formula; symmetry; theory; remark; formation enthalpy [eV per atom]
NbS2Cl2; No. 12; DFT-LDA; doubtful: it includes the strain energy of another functional's geometry; -1.24